At the LAK on r2SCAN geometries level, a Zn atom (bonded to 4 O at 1.85 to 2.06 Å) in amorphous In-Zn oxide (In:Zn = 1:3) (defect-free, quenched sample 4) (remark: such values missed their lab check; a learned potential made the glass) shows a quadrupole coupling C_Q of ⁶⁷Zn of -31.8 MHz.

At the LAK on r2SCAN geometries level, a Zn atom (bonded to 4 O at 1.93 to 2.13 Å) (the higher in coupling of 2 such) in amorphous InGaZnO4 (cooled at 3 K/ps) (defect-free, quenched sample 2) (remark: such values missed their lab check; a learned potential made the glass) shows a quadrupole coupling C_Q of ⁶⁷Zn of 24.7 MHz.

At the HSE06 on r2SCAN geometries level, a Zn atom (bonded to 4 O; 2.42 Å from the defect) at interstitial H (charge -1; as a hydroxyl; nearest metals Zn at 2.4 Å, Ga at 2.6 Å, Ga at 2.7 Å, Zn at 3.0 Å and Ga at 3.0 Å) in In-Ga-Zn oxide (amorphous, 1:1:2 metal atomic ratio) (remark: such values missed their lab check; a learned potential made the glass; metals trap two of the electrons, and in HSE06 such forms are almost never as stable as charge +1) shows a quadrupole coupling C_Q of ⁶⁷Zn of 47.5 MHz.

At the r²SCAN level, a Zn atom (bonded to 4 O; 3.42 Å from the defect) at an O vacancy (charge +2; the missing O was bonded to 2 In and 1 Ga; nearest metals In at 2.2 Å, In at 2.5 Å, Ga at 3.0 Å, Ga at 3.1 Å and In at 3.3 Å) in amorphous In-Ga-Zn oxide (In:Ga:Zn = 3:1:2) (remark: such values missed their lab check; a learned potential made the glass; includes a lasting rearrangement of the glass) shows a quadrupole coupling C_Q of ⁶⁷Zn of 26.4 MHz and a field-gradient asymmetry η of 0.85.

At the r2SCAN with semicore states level, a Zn atom (bonded to 4 O at 1.90 to 2.03 Å) (the lower in coupling of 2 such) in In-Ga-Zn oxide (amorphous, 1:1:4 metal atomic ratio) (defect-free, melt-quenched sample 3) (remark: such values missed their lab check; a learned potential made the glass; the sign means little, as η is near 1) shows a quadrupole coupling C_Q of ⁶⁷Zn of -20.3 MHz.

At the LAK on r2SCAN geometries level, a Zn atom (bonded to 4 O; 3.96 Å from the defect) at an O vacancy (charge 0; the missing O was bonded to 1 In, 1 Ga and 1 Zn; nearest metals Zn at 1.5 Å, Ga at 1.7 Å, In at 2.1 Å, Ga at 2.9 Å and Zn at 3.5 Å) in In-Ga-Zn oxide (amorphous, 2:1:1 metal atomic ratio) (remark: such values missed their lab check; a learned potential made the glass) shows a quadrupole coupling C_Q of ⁶⁷Zn of -22.9 MHz.

According to HSE06 on r2SCAN geometries, a Zn atom (bonded to 3 O; to 4 O without the defect; 1.56 Å from the defect) at an O vacancy (charge 0; the missing O was bonded to 2 Ga and 2 Zn; nearest metals Zn at 1.6 Å, Ga at 1.6 Å, Zn at 2.2 Å, Ga at 2.3 Å and Ga at 3.2 Å) in amorphous Ga-Zn oxide (Ga:Zn = 5:1) (remark: such values missed their lab check; a learned potential made the glass) has a quadrupole coupling C_Q of ⁶⁷Zn of -10.8 MHz.

According to LAK on r2SCAN geometries, a Zn atom (bonded to 4 O; 3.77 Å from the defect) at an O vacancy (charge 0; the missing O was bonded to 1 Ga and 2 Zn; nearest metals Ga at 1.5 Å, Zn at 1.6 Å, Zn at 2.0 Å, Ga at 3.1 Å and Zn at 3.6 Å) in amorphous Ga-Zn oxide (Ga:Zn = 1:2) (remark: such values missed their lab check; a learned potential made the glass) has a quadrupole coupling C_Q of ⁶⁷Zn of 25.5 MHz.